According to PBE+D3(BJ), HfSnS4 in P2/m has a Hf-site bond length averaged over the 6 nearest neighbours of 2.557 Å.
At the PBE+D3(BJ) level, HfPtS2Se2 in C2/m shows a Hf-site bond length averaged over the 6 nearest neighbours of 2.581 Å.
At the DFT-PBEsol level, Hf7NbN8 in C2/m shows a Hf-site bond length averaged over the 6 nearest neighbours of 2.240 Å.
According to DFT-PBEsol, hafnium silicate in P21/c has a Hf-site bond length averaged over the 6 nearest neighbours of 2.061 Å.
At the DFT-PBE level, HfGe2SiO8 in P2 (remark: doubtful) shows a Hf-site bond length averaged over the 6 nearest neighbours of 2.089 Å.
According to DFT-PBEsol, Hf3Ti4N7 in C2/m has a Hf-site bond length averaged over the 6 nearest neighbours of 2.196 Å.
At the DFT-PBEsol level, HfVO4 in P21/c shows a Hf-site bond length averaged over the 6 nearest neighbours of 2.061 Å.
At the rev-vdW-DF2 level, HfPtSSe3 in Pm shows a Hf-site bond length averaged over the 6 nearest neighbours of 2.641 Å.